Mn₂Te₃ (R-3c), -1.6% biaxial strain in the (0001) plane; DFT-r2SCAN; N(E) within ~0.2 eV of E_F: 0.574 states/eV per atom; highest spin magnetic moment among all atomic sites: 3.434 Bohr magnetons
TaS₂, sheet, +4% biaxial strain in its plane; PW91; N(E) within ~0.2 eV of E_F: 0.642 states/eV per atom
CoNiGe₂ (Pmc2₁); DFT (LDA); N(E) within ~0.2 eV of E_F: 0.387 states/eV per atom
TbZn₂Ga (Fm-3m); DFT-PBE; N(E) within ~0.2 eV of E_F: 1.181 states/eV per atom; mean magnitude of the group velocity on the Fermi surface: 2.623 10⁵ m/s; spin polarization ratio near the Fermi energy: -58.42 %; highest spin magnetic moment among all atomic sites: 6.551 Bohr magnetons
ordered NiGe₀.₅Si₀.₅ (Pmc2₁), +1.2% biaxial strain in the (001) plane; rev-vdW-DF2; N(E) within ~0.2 eV of E_F: 0.316 states/eV per atom; elastic strain energy: 1.349 meV atom⁻¹; average in-plane stress (tensile positive): 2.210 GPa
TaNb₃CP₃ (R3m); MS2; N(E) within ~0.2 eV of E_F: 0.512 states/eV per atom
CuAl (Pm-3m); DFT-PBE; N(E) within ~0.2 eV of E_F: 0.349 states/eV per atom
NbWGe2Si2 (Cm), -1% biaxial strain in the (001) plane; DFT-PBEsol; N(E) within ~0.2 eV of E_F: 0.275 states/eV per atom; elastic strain energy: 3.804 meV atom⁻¹; average in-plane stress (tensile positive): -4.086 GPa
ZrMoN₂ (R-3m), on the lattice of ZrTiN2; DFT-PBE; N(E) within ~0.2 eV of E_F: 0.498 states/eV per atom; mean magnitude of the group velocity on the Fermi surface: 5.286 10⁵ m/s
ordered Sn₀.₅Ge₀.₂₅Si₀.₂₅ (Pmm2); PBE+D3(BJ) (remark: doubtful); N(E) within ~0.2 eV of E_F: 0.068 states/eV per atom
HfTa4C5 (Immm); DFT-PBEsol; N(E) within ~0.2 eV of E_F: 0.266 states/eV per atom
L12 Pt₃Sn (Pm-3m), at 4 GPa; DFT-r2SCAN; N(E) within ~0.2 eV of E_F: 0.278 states/eV per atom; mean magnitude of the group velocity on the Fermi surface: 3.313 10⁵ m/s; temperature of fusion (T_fus): 1487 K [measured: Pt3Sn (Pm-3m) at ambient pressure: melting point = 1365 °C (incongruent)]
LiCuBi2S6 (R3), -1.2% biaxial strain in the (0001) plane; DFT-PBEsol; N(E) within ~0.2 eV of E_F: 0.700 states/eV per atom; elastic strain energy: 1.395 meV atom⁻¹; average in-plane stress (tensile positive): -0.805 GPa
SbTaAs₂Cl₂ (P3m1); DFT (LDA); N(E) within ~0.2 eV of E_F: 0.778 states/eV per atom
SrV₂As₂ (P-3m1), on the lattice of SrMn2As2; LAK; N(E) within ~0.2 eV of E_F: 0.571 states/eV per atom; highest spin magnetic moment among all atomic sites: 1.806 Bohr magnetons
Pt₄AuCuSn₂ (Amm2); DFT-PBE; N(E) within ~0.2 eV of E_F: 0.354 states/eV per atom
Ag₄NCl (P-6m2); DFT-r2SCAN; N(E) within ~0.2 eV of E_F: 0.213 states/eV per atom
NbReSi (P-62m); DFT-PBE; N(E) within ~0.2 eV of E_F: 0.702 states/eV per atom
CuAl2-type Ta₂Ni; DFT-PBEsol; N(E) within ~0.2 eV of E_F: 0.973 states/eV per atom
PtHgSeTe (P4/mmm), on the lattice of PtPbSeTe; DFT-r2SCAN; N(E) within ~0.2 eV of E_F: 0.531 states/eV per atom; mean magnitude of the group velocity on the Fermi surface: 8.257 10⁵ m/s
PtPbCSn (P3m1); DFT-r2SCAN; N(E) within ~0.2 eV of E_F: 0.420 states/eV per atom
Si2CGe (R3m), -0.75% uniaxial strain along [11-20]; GFN1-xTB (tight binding); N(E) within ~0.2 eV of E_F: 0.126 states/eV per atom; elastic strain energy: 0.458 meV atom⁻¹; applied uniaxial stress (σ > 0 for tension): -1.085 GPa
CdGeO₂Br₂ (Pmm2); optB88-vdW (remark: doubtful); N(E) within ~0.2 eV of E_F: 0.056 states/eV per atom
TaWNi₆ (P-6m2); DFT-r2SCAN; N(E) within ~0.2 eV of E_F: 0.583 states/eV per atom
NbTi₂Se₆ (C2/m); DFT (LDA); N(E) within ~0.2 eV of E_F: 0.459 states/eV per atom
NbPtSe₄ (P2/m), at 1 GPa; r2SCAN+rVV10; N(E) within ~0.2 eV of E_F: 0.565 states/eV per atom
Zr3Cu (Pm-3m), -1% uniaxial strain along [111]; DFT-PBE; N(E) within ~0.2 eV of E_F: 1.258 states/eV per atom; mean magnitude of the group velocity on the Fermi surface: 2.851 10⁵ m/s
orthorhombic PtSi; DFT-PBE; N(E) within ~0.2 eV of E_F: 0.241 states/eV per atom
MoNbRu₂ (P4/mmm); DFT-r2SCAN; N(E) within ~0.2 eV of E_F: 1.094 states/eV per atom; mean magnitude of the group velocity on the Fermi surface: 5.290 10⁵ m/s
FeSb2 (Pnnm), started as Pnn2; DFT (LDA) (remark: doubtful); N(E) within ~0.2 eV of E_F: 0.596 states/eV per atom
TiTaNb₂Ru₄ (Amm2), at 2 GPa; DFT-PBEsol; N(E) within ~0.2 eV of E_F: 0.924 states/eV per atom
FeMnNi₂ (P3m1), on the lattice of FePtNi2; DFT-r2SCAN; N(E) within ~0.2 eV of E_F: 0.722 states/eV per atom; mean magnitude of the group velocity on the Fermi surface: 3.463 10⁵ m/s; spin polarization ratio near the Fermi energy: -56.97 %; highest spin magnetic moment among all atomic sites: 3.642 Bohr magnetons